{"compound": "LiHCO3", "space_group": "P-1", "system": "temperature: 300", "method": "HSE06+D3", "lattice thermal conductivity in its best direction at 300 K by the Boltzmann equation in HSE06 [W/(m K)]": 3.03, "mean lattice thermal conductivity with one isotope of each element at 300 K by the Boltzmann equation in HSE06 [W/(m K)]": 2.50, "share of the heat-carrying phonons' scattering that is by four-phonon collisions at 300 K by the Boltzmann equation in HSE06 [%]": 42.7, "free path beyond which half of the heat is carried at 300 K by the Boltzmann equation in HSE06 [nm]": 7.3, "lattice thermal conductivity along a at 300 K by the Boltzmann equation in HSE06 [W/(m K)]": 2.22, "lattice thermal conductivity along b at 300 K by the Boltzmann equation in HSE06 [W/(m K)]": 2.25}